Computed values

According to PBEsol, RuPdNi₂Si₄ (ruthenium palladium nickel silicide) (Pm) (+2.25% [010] uniaxial strain) has an average volume per atom of 13.0 Å3/atom.

According to LDA, intermetallic Au₇Zn (P2/m) (-1.5% [010] uniaxial strain) has a density of states within about 0.2 eV of the Fermi energy of 0.283 states/eV per atom.